Within r2SCAN+U, orthorhombic O3PuSc [Pnma] is found to have a magnitude of the Pu spin magnetic moment with spin-orbit coupling of 4.21 μ_B.
hexagonal HScSn [P-6m2] was studied in r²SCAN, where its Sc-3d N(E_F) per eV per Sc atom equals 0.33, its Sn-5s N(E_F) per eV per Sn atom equals 0.019, its Sn-5p N(E_F) per eV per Sn atom equals 0.27 and its H-1s N(E_F) per eV per H atom equals 0.006.
monoclinic Br6CeIn3 [P21/c] was studied in r2SCAN+U, where its ⟨V_Bader⟩(Ce) equals 21.1 Å^3, its ⟨V_Bader⟩(In) equals 32.8 Å^3 and its ⟨V_Bader⟩(Br) equals 41.3 Å^3.
LiCu2BP2O8(OH)2 [C2/c] was studied in r2SCAN+U, where its electric field gradient V_zz at B equals -0.28 ×10²¹ V/m², its electric field gradient asymmetry η at the boron nucleus equals 0.97, its magnitude of C_Q(B) equals 0.278 MHz, its highest nuclear quadrupole resonance frequency of boron equals 0.159 MHz, its electric field gradient V_zz at P equals 2.39 ×10²¹ V/m² and its electric field gradient asymmetry η at the phosphorus nucleus equals 0.34.
tetragonal Hf5Rh4V [P4/mmm] was studied in r²SCAN, where its magnetic moment per atom equals 0.0 Bohr magnetons per atom.
Within r2SCAN+rVV10, Li2AgSbSe4 [I-4] is found to have an effective mass of electrons in the (001) plane of 0.46 m_e and an effective electron mass in the c direction of 0.64 m_e.
LaTm3S6 [P21/m] was studied in r²SCAN, where its number of 5d electrons per lanthanum atom in filled states equals 1.7, its number of 4f electrons per lanthanum atom in filled states equals 0.2, its barycentre of the filled part of the La 4f band referenced to the valence band edge E_v equals -1.72 eV, its number of 5d electrons per thulium atom in filled states equals 1.8, its number of 3p electrons per sulfur atom in filled states equals 4.7 and its barycentre of the filled part of the S 3p band referenced to the valence band edge E_v equals -2.23 eV.
double perovskite DyO6SbSr2 was studied in r²SCAN, where its electron effective mass along b equals 0.42 m_e and its electron effective mass perpendicular to that direction equals 0.44 m_e.